Computed values

Task: estimate the r2SCAN+rVV10 result for Sn4BiS5 in I4 (remark: elastically unstable).
Answer: C16 -23.3 GPa

Task: estimate the DFT-r2SCAN result for HfZr2IrCu2Al3 in Amm2.
Answer: C44 71.9 GPa, C55 103 GPa and C66 107 GPa

Task: estimate the DFT-r2SCAN result for KC8 in Fddd.
Answer: C11 665 GPa, C12 88.5 GPa, C13 5.5 GPa, C22 665 GPa, C23 6.4 GPa and C33 50.8 GPa

Task: estimate the DFT-r2SCAN result for Yb2Zn17 in R-3m.
Answer: C11 151 GPa, C12 57.4 GPa, C13 47.1 GPa, C33 172 GPa, C44 45.9 GPa and C14 -3.1 GPa

Task: estimate the DFT-r2SCAN result for SnNbScC in P6_3mc.
Answer: C11 244 GPa, C12 75.2 GPa, C13 81.1 GPa, C33 249 GPa and C44 88.6 GPa

Q: What does DFT-r2SCAN give for ZrNi3S3 in R-3?
A: The C15 is 14.2 GPa.

Q: What does DFT-r2SCAN give for AuCuSe2S2 in P2_1/m?
A: The C11 is 35.9 GPa, the C12 is 29.4 GPa, the C13 is 31.2 GPa, the C22 is 100 GPa, the C23 is 24.4 GPa and the C33 is 152 GPa.

Task: estimate the DFT-r2SCAN result for Zn3Pt2Sc2 in C2/m.
Answer: C11 163 GPa, C12 102 GPa, C13 82.3 GPa, C22 191 GPa, C23 108 GPa and C33 155 GPa

Q: What does DFT-r2SCAN give for Al2Au4Ti3 in P-3m1?
A: The C11 is 214 GPa, the C12 is 118 GPa, the C13 is 97.4 GPa, the C33 is 249 GPa, the C44 is 26.4 GPa and the C14 is -27.1 GPa.

Q: What does r2SCAN+rVV10 give for InGa2As3 in Cc?
A: The C11 is 130 GPa, the C12 is 43.5 GPa, the C13 is 34.3 GPa, the C22 is 131 GPa, the C23 is 34.6 GPa and the C33 is 137 GPa.

Q: What does DFT-r2SCAN give for Al3CoSc in Pnma?
A: The C11 is 194 GPa, the C12 is 54.4 GPa, the C13 is 69.9 GPa, the C22 is 181 GPa, the C23 is 81.4 GPa and the C33 is 174 GPa.

Q: What does DFT-r2SCAN give for PtFe2Cr in P4/mmm?
A: The C11 is 279 GPa, the C12 is 166 GPa, the C13 is 105 GPa, the C33 is 282 GPa, the C44 is 126 GPa and the C66 is 173 GPa.

Q: What does DFT-r2SCAN give for Au5Sc in C2/m?
A: The C44 is 30.0 GPa, the C55 is 20.6 GPa, the C66 is 57.5 GPa, the C15 is -1.0 GPa, the C25 is -9.5 GPa and the C35 is 3.4 GPa.

Task: estimate the r2SCAN+rVV10 result for AsTeS2 in P1.
Answer: C44 3.7 GPa, C55 6.7 GPa, C66 2.9 GPa, C14 0.8 GPa, C15 0.7 GPa and C16 -1.5 GPa

Task: estimate the r2SCAN+U result for CrLaSbO6 in Cc.
Answer: C46 25.4 GPa

Task: estimate the DFT-r2SCAN result for AuAc3O6 in P2/m.
Answer: C44 29.6 GPa, C55 61.7 GPa, C66 51.0 GPa, C15 -8.9 GPa, C25 -8.7 GPa and C35 -26.7 GPa

Q: What does DFT-r2SCAN give for gadolinium digermanate in P4_12_12?
A: The C11 is 247 GPa, the C12 is 97.0 GPa, the C13 is 81.3 GPa, the C33 is 269 GPa, the C44 is 36.1 GPa and the C66 is 50.1 GPa.

Task: estimate the DFT-r2SCAN result for Hf2AlN in R-3m.
Answer: C11 315 GPa, C12 67.4 GPa, C13 103 GPa, C33 263 GPa, C44 91.6 GPa and C14 38.7 GPa

Q: What does DFT-r2SCAN give for In2Sc2S in R-3m?
A: The C11 is 109 GPa, the C12 is 30.4 GPa, the C13 is 48.3 GPa, the C33 is 156 GPa, the C44 is 18.0 GPa and the C14 is 9.9 GPa.

Q: What does DFT-r2SCAN give for AlPd2Hf2Sb in I-42d?
A: The C11 is 202 GPa, the C12 is 103 GPa, the C13 is 100 GPa, the C33 is 198 GPa, the C44 is 74.4 GPa and the C66 is 73.4 GPa.

Q: What does DFT-r2SCAN give for In2Ba6N in Fm-3m?
A: The C11 is 28.1 GPa, the C12 is 16.2 GPa and the C44 is 14.7 GPa.

Task: estimate the DFT-r2SCAN result for Sn2YCa in Pmc2_1.
Answer: C11 104 GPa, C12 29.1 GPa, C13 41.5 GPa, C22 102 GPa, C23 32.0 GPa and C33 88.3 GPa

Task: estimate the DFT-r2SCAN result for BiPd6Sr2 in C2/m.
Answer: C44 20.8 GPa, C55 38.0 GPa, C66 27.5 GPa, C15 3.4 GPa, C25 -6.6 GPa and C35 5.8 GPa

Task: estimate the DFT-r2SCAN result for NaSi6 in Cmcm.
Answer: C11 104 GPa, C12 76.9 GPa, C13 70.7 GPa, C22 162 GPa, C23 25.9 GPa and C33 129 GPa

Q: What does DFT-r2SCAN give for KCdCO3F in P-6c2?
A: The C11 is 79.5 GPa, the C12 is 40.9 GPa, the C13 is 26.8 GPa, the C33 is 106 GPa and the C44 is 16.0 GPa.

Q: What does r2SCAN+rVV10 give for VNbTe4 in P2/m?
A: The C11 is 84.6 GPa, the C12 is 18.5 GPa, the C13 is 12.5 GPa, the C22 is 91.9 GPa, the C23 is 12.7 GPa and the C33 is 40.1 GPa.

Q: What does r2SCAN+rVV10 give for C7H9NO4S in P-1?
A: The C44 is 16.1 GPa, the C55 is 7.7 GPa, the C66 is 8.5 GPa, the C14 is 1.7 GPa, the C15 is -2.3 GPa and the C16 is -4.4 GPa.

Task: estimate the r2SCAN+rVV10 result for C11H21NO4 in P2_1.
Answer: C46 -2.6 GPa

Q: What does DFT-r2SCAN give for Ni2Sc4C5 in Pmm2?
A: The C11 is 246 GPa, the C12 is 87.9 GPa, the C13 is 71.3 GPa, the C22 is 339 GPa, the C23 is 106 GPa and the C33 is 403 GPa.

Task: estimate the DFT-r2SCAN result for InPt2Si2 in C2/m.
Answer: C11 196 GPa, C12 103 GPa, C13 110 GPa, C22 307 GPa, C23 92.3 GPa and C33 243 GPa

Q: What does r2SCAN+rVV10 give for C28H18Eu2N4O16S2 in P-1?
A: The C45 is -2.7 GPa, the C46 is 1.8 GPa and the C56 is -0.6 GPa.

Task: estimate the DFT-r2SCAN result for Mg3Mn4S8 in C2/m.
Answer: C46 0.2 GPa